Simulation summary

With r²SCAN+rVV10, we obtain for a free-standing (100) film of 6 cation layers cut from non-polar orthorhombic (Pbcn) ZrO2 (indexed on a 5.0 × 5.6 × 5.2 Å cell, with 1 × (O replaced by 2 F) on each face per 29 Å² cell) (remark: not checked against measurements; the Pbcn crystal isn't quite a minimum) a deviation of the cation interplanar spacing d_1,2 from its bulk value (planes indexed from the surface, averaged over the two film surfaces) of -6.0 %, a deviation of the cation interplanar spacing d_2,3 from its bulk value (planes indexed from the surface, averaged over the two film surfaces) of 3.2 % and a deviation of the cation interplanar spacing d_3,4 from its bulk value (planes indexed from the surface, averaged over the two film surfaces) of -5.0 %.

Calculations on the surface reaction Ir(CH2CHCH2)3_ads → Ir(CH2CHCH2)2(CH2CCH2)_ads + H_ads on Ir(111) with 5.6 × 10¹⁴ cm⁻² of preadsorbed NH (cell cross-section 1.61 nm^2) with RPBE//rev-vdW-DF2 (remark: the layer has a lower arrangement that the search missed; the search may have missed a lower arrangement of the layer; the reactant is unbound in this method, so this means little) yield an ETS − EIS, with the adsorbed reactant as initial state of 1.42 eV.

Calculations on amorphous InGaZnO4 with 12.0 HBr nm⁻² adsorbed on the clean surface (1.16 nm^2 surface supercell) with r²SCAN+rVV10 (remark: a rebuilt layer, which a real surface needn't reach; one patch of a glass that a learned potential made) yield a number of back bonds broken in the simulation cell of 18.

Calculations on N atom adsorbed on Mo(110) at a Cl precoverage of 8.9 nm⁻² (cell cross-section 1.12 nm^2) with RPBE//rev-vdW-DF2 (remark: the same calculation in rev-vdW-DF2 missed its lab check on clean surfaces; the layer rearranges into a higher form than its reference, and a lower one may exist) yield an energy of formation from NH3(g) and H2(g) of 0.45 eV and a weakening of adsorption relative to the clean surface (positive if weaker) of 1.03 eV.

Calculations on ZnO (space group P63mc) with 2.08% Ce occupancy of the Zn sites (8.8×10²⁰ Ce atoms per cm³) (neutral dopants in periodic images, cell of undoped host at r2SCAN, Cs, no SOC) with TASK on r²SCAN geometries (remark: not checked against measurements; another form is close in energy, and other methods may prefer it; the relaxation didn't fully converge) yield a mean energy of the lowest majority-spin Ce f level in the conduction band (above the valence band edge) of 2.93 eV, a bottom of the lowest majority-spin Ce f level in the conduction band (above the valence band edge) of 2.92 eV, a top of the lowest majority-spin Ce f level in the conduction band (above the valence band edge) of 2.93 eV, a filling of the lowest majority-spin Ce f level in the conduction band of 95 % and a share on Ce of the lowest majority-spin Ce f level in the conduction band of 97 %.

Calculations on the etch step (*O)2(*SiCl)SiCl + Cl2(g) → (*O)2SiCl2 + *SiCl2 (Cl2 breaking the Si-Si dimer bond; O inserted in two of its back bonds) on (2×1) Si(100) with one chlorine atom chemisorbed on each atom of the surface dimers (supercell cross-section 1.18 nm²) with transition-state theory on RPBE//r²SCAN+rVV10 (remark: r2SCAN+rVV10 missed its lab check on barriers; a lower path may exist) yield a log10 reaction rate (s⁻¹ per free site, from gas, 1 Torr, 25 °C) of -21.7, a log10 reaction rate (s⁻¹ per free site, from gas, 1 Torr, 250 °C) of -11.4 and a log10 reaction rate (s⁻¹ per free site, from gas, 1 Torr, 600 °C) of -5.7.

Calculations on the post-reaction complex of the ligand exchange ZrF4 + TiCl4 → ZrClF3 + TiCl3F in the gas phase (spin singlet) with ωB97X-D3(BJ) yield a Ti-F bond distance (bond that forms during the reaction) of 1.89 Å and a Mayer bond order for the titanium–fluorine bond established in the course of the reaction of 0.56.

With hybrid DFT (HSE06), we obtain for Mg_Al-H_i in theta-Al2O3 (charge +1, spin 1/2, on the Al site with 6 O at a mean 1.93 Å, about C1 symmetry, nucleus: O with 2 Al at 1.73 Å and 1 Mg at 1.94 Å, 2.82 Å from the atom with the most spin) (remark: HSE06, which gave the structure, may spread the hole too far) a PAW-sphere p spin population of the atom of 0.026 electrons.

With DFT (r2SCAN), we obtain for interfacial Sn in the Ir(111)/N-TiN(111) coincidence interface (N-terminated TiN) (one solute atom per 1.02 nm², with TiN strained 0.8% and 0.8% to fit a 16:13 surface-cell match at 13.9° rotation) (remark: not checked against measurements; an idealized interface, with no sites tried inside the TiN) a fracture-surface segregation energy of a solute in Ir, from a bulk substitutional site to the Ir fracture surface, negative if bound of -2.83 eV.

Calculations on the reaction Ru(C6H6)(chd)* → Ru(cyclo[CH2CHCHCHCHCH])(C6H6)* + H* on Al-terminated RuAl(100) precovered with 22.3 Ru per nm² (1.61 nm² cell, chd: 1,3-cyclohexadiene) with harmonic transition-state theory on r²SCAN+rVV10//rev-vdW-DF2 (remark: the same calculation in rev-vdW-DF2 missed its lab check on clean surfaces' barriers; the surface itself rearranges; may include the slab's own magnetism; an adsorbate's ring lies on the surface, and has nearly left its metal; it may split as it lands; the barrier may be far too high, as the path may not begin at the reactant's lowest pose; the saddle has no imaginary mode on a rigid slab; the program warned about an electronic state; the search may have missed a lower arrangement of the layer; DFT didn't follow the whole path; may be too fast, as any rise to the separated fragments isn't counted) yield a log10 of the forward rate constant in s⁻¹ at 200 °C of -2.1, a log10 of the forward rate constant in s⁻¹ at 300 °C of 0.6 and a log10 of the forward rate constant in s⁻¹ at 400 °C of 2.4.

With PBEsol ΔSCF on r²SCAN+rVV10 geometries, we obtain for a surface O atom (bonded to Si, and to V of the adsorbate; 0.1 Å above the adsorbate-free surface's top heavy atom) beside the adsorbed product of the step O-VOCl2* + H2O → O-VOCl(OH)* + HCl (earlier: VOCl3 binds at O-H and loses Cl as HCl) on low-cristobalite SiO2 (101) facet terminated by single silanols at 4.9/nm² (θ = 0.61 nm⁻²) (remark: its lab check passed, but had no case like this; the product may have lower forms) a binding energy Eb of the oxygen 1s level with respect to the vacuum level of the surface without adsorbates (calibrated to one measured line) of 537.59 eV and an O 1s relative binding energy (substrate line set to zero) of -0.35 eV.

Calculations on interstitial H (charge +1; 2.2 Å into the Si from the interface; nearest its centre are H at 0.0 Å, Si at 1.6 Å and Si at 1.8 Å) in a stack of Si3N4 on Si(001) with PBEsol on HSE06 geometries (remark: atoms' shifts narrowly missed their lab check; one small model of the interface) yield a defect-induced Si 2p BE shift in the initial-state approximation (one atom, 1.6 Å from the defect center) of 0.79 eV, a defect-induced Si 2p BE shift in the initial-state approximation (one atom, 1.8 Å from the defect center) of 0.86 eV, a defect-induced Si 2p BE shift in the initial-state approximation (one atom, 2.6 Å from the defect center) of 0.48 eV, a defect-induced N 1s BE shift in the initial-state approximation (one atom, 2.9 Å from the defect center) of 0.64 eV, a defect-induced Si 2p BE shift in the initial-state approximation (one atom, 3.0 Å from the defect center) of 0.32 eV and an initial-state ΔBE(Si 2p) due to the defect (single atom, 3rd highest ΔBE of 3 site types 3.2 Å from defect center) of 0.26 eV.

Calculations on an O atom (bonded to 1 In and 3 Zn; 3.11 Å from the defect) at an O vacancy holding one H (charge +1; as H on metal; the missing O was bonded to 1 In and 3 Zn; nearest metals Zn at 2.0 Å, In at 2.2 Å, Zn at 2.3 Å, In at 3.0 Å and Zn at 3.1 Å) in amorphous In-Zn mixed oxide with a molar In-to-Zn ratio of 1:1 with HSE06 on r²SCAN geometries (remark: such values missed their lab check; a learned potential made the glass; includes a lasting rearrangement of the glass) yield a C_Q (e²qQ/h) of ¹⁷O of 2.90 MHz.

Calculations on interstitial H in amorphous Sn-Zn oxide (Sn:Zn = 1:1) (155-atom sample no. 2, Fermi level at the conduction band minimum, against ½H2) with DD-PBE0 (remark: a learned potential made the glass; the activation energy is too high, to judge by measurements on In-Ga-Zn oxides) yield a formation energy of the most stable site plus percolation barrier for migration, charge +1 of 0.24 eV.

Calculations on an In atom (neighbours O at 2.06, 2.11, 2.20, 2.28 and 2.60 Å; nearest metal In at 3.23 Å; 2.1 Å from the defect) at an O vacancy holding one H (charge 0; as H on metal; the missing O was bonded to 2 In and 2 Zn; nearest metals Zn at 2.0 Å, In at 2.1 Å, In at 2.1 Å, Zn at 3.2 Å and Zn at 3.5 Å) in amorphous In-Ga-Zn oxide (In:Ga:Zn = 5:1:3) with HSE06 on r²SCAN geometries (remark: not checked against measurements; a learned potential made the glass; it may ionize in a larger cell; this method's Ga and In couplings were 30 to 70% too small in two measured radicals; the isotropic part lacks core polarization; this form is never the stable one in HSE06) yield an A_iso(¹¹⁵In) of 1200 MHz, a smallest-magnitude principal value of the ¹¹⁵In hyperfine tensor of 1166 MHz, a principal ¹¹⁵In hyperfine coupling constant of intermediate magnitude of 1169 MHz and a largest-magnitude principal value of the ¹¹⁵In hyperfine tensor of 1264 MHz.

Calculations on Cl_ad on free-standing 1L 2H-WSe2 at ε_biax = −2% with dielectric-dependent range-separated hybrid r²SCAN (remark: a charge is only barely stable) yield a q at EF = E_VBM + Eg/2 of -1 e, a highest accessible stable charge state q of 1 e and a lower end of the range of stable charges of -1 e.

With harmonic transition-state theory on RPBE//rev-vdW-DF2, we obtain for the reaction CH3F* → CH3* + F* on Ni/Si-terminated NiSi(010) (axes b < a < c) (remark: a structure isn't fully relaxed) a log10 of the reverse rate constant in s⁻¹ at 300 °C, per site at unit coverages of -13.0 and a log10 of the reactive sticking probability at 300 °C of -8.3.

Calculations on the reaction OH* + H* → O* + H2(g) (elimination from an adsorbed fragment; the group's H leaves with the other site's H, and its O atom bonds to that site) at two bonded surface atoms (Al-OH and N-H) on otherwise clean AlN(10-10) (1.23 nm² cell) with r²SCAN+rVV10 (remark: not checked against measurements) yield an energy of reaction including desorption of the gaseous product of 4.60 eV, a reaction energy to the adsorbed products, before desorption of 4.29 eV and a desorption energy of the gaseous byproduct of 0.31 eV.

Calculations on an interstitial C atom close to the interface between Al2O3 and 4H-SiC(0001) (4.0 Å into a-Al2O3 from interface 2 (C-face 4H-SiC(000-1)/Al2O3), coordinated by 1 Al and 2 O in charge state +2, by 5 Al in charge state -4) with HISS (remark: one site in one model; a metastable level in HSE06; includes a wider rearrangement of the stack; not converged with the cell's size; the same calculation in HSE06 missed its lab check) yield a +1/0 CTL referenced to the 4H-SiC VBM of 0.94 eV.

With HSE06-D3(BJ)//r²SCAN+rVV10, we obtain for the reaction O-H* + GaCl3 → O-GaCl2* + HCl (first ligand exchange) on OH-covered bixbyite In2O3(111), bridging OH site density 3.4 per nm² (periodic surface cell, 1.78 nm²) (remark: not checked against measurements; other bonds change too) a reaction energy ΔE, separated reactants → separated products of -1.27 eV, an energy of the adsorbed products relative to the separated reactants, before desorption of -1.47 eV and a desorption energy E_des (gaseous product) of 0.20 eV.

Calculations on a surface Ru atom (bonded to 9 Ru, and to Cl and W of the adsorbate; 1.1 Å below the adsorbate-free surface's top heavy atom) beside reacted WCl6 (split into Cl4W (on O and Ru) and 2 × Cl (on Ru)) on Ru(0001)-p(2×2)-O (θ = 1/4, hcp sites) (θ = 0.99 nm⁻²) with RPBE ΔSCF on r²SCAN+rVV10 geometries (remark: its lab check passed, but had no case like this; other products may be lower) yield an EB(Ru 3d5/2) (EF = 0, calibrated to one experimental line) of 279.75 eV and a Ru 3d5/2 relative binding energy (substrate line set to zero) of -0.24 eV.

Calculations on Ru at the coherent interface of Rh(111) with Ru(0001) (A = 0.75 nm² per solute, coincidence lattice of 1:1 surface meshes, azimuthal rotation 0°, Ru strained by -0.6% and -0.6%) with DFT (r2SCAN) (remark: not checked against measurements; an idealized interface, with no sites tried inside the Ru; the host has moments that may be an artifact; the conductor would break within itself first) yield a fracture-surface segregation energy of a solute in Rh, from a bulk substitutional site to the Rh fracture surface, negative if bound of -0.09 eV.

Calculations on a surface Zn atom (bonded to 4 O, and to O of the adsorbate; 1.4 Å below the adsorbate-free surface's top heavy atom) beside reacted HCOOH (split into CHO2 (on Zn) and H (on O)) on hydroxylated hexagonal (wurtzite) ZnO(10-10) with terminal OH at 3.0, bridging OH at 3.0 and H2O at 3.0 per nm² (θ = 0.75 nm⁻²) with r²SCAN ΔSCF on r²SCAN+rVV10 geometries (remark: other products may be lower) yield a Zn 2p3/2 relative binding energy (substrate line set to zero) of 0.48 eV, a Zn 2p3/2 XPS shift due to initial-state effects, measured from the substrate's own peak of 0.01 eV and a Zn 2p3/2 final-state shift vs. the substrate line of 0.47 eV.

Calculations on a regular O atom near the interface of amorphous Al2O3 on ZnO(11-20) (5.3 Å into the amorphous Al2O3 from interface 2, total charge +1, reaction: among the atoms of O-H, a step that breaks O-Al, Al-O, Al-O, Al-O and O-H and forms O-H, Al-O, Al-O, Al-O, Al-O and Al-O) with HISS (remark: one path at one site in one model; a more direct path may be much lower; HSE06 and r2SCAN have different tops; not checked against measurements) yield a ΔE‡ (forward) of 1.48 eV and an ETS − EFS of 0.14 eV.